Calculated properties

| Crystal | System | Theory | Remark | r(Mo···O) of the scissile bond in the transition structure [Å] | Imaginary frequency of the transition state (magnitude, rigid slab) [cm⁻¹] | Q_ads^TS (Bader, net) [e] | Zero-point energy correction to the forward activation energy [eV] |
|---|---|---|---|---|---|---|---|
| elementary step MoOCl₄* → MoCl₄* + O* on Cl-covered Mo(110) with 8.0 preadsorbed Cl atoms per nm² | periodic surface cell of 1.12 square nanometres | rev-vdW-DF2 | the layer rearranges into a higher form than its reference, and a lower one may exist | 2.91 | 35 | -1.38 | -0.01 |
| MoOCl* dissociation to MoCl* + O* over the hexagonal MoSi₂(101̄1) surface with Si termination | - | rev-vdW-DF2 | - | 2.73 | 128 | -1.44 | -0.02 |
| the reaction MoO(OH)N* → MoON* + OH* on Mo/N-terminated β-Mo2N(001) | - | rev-vdW-DF2 | - | 2.49 | 182 | -1.49 | -0.01 |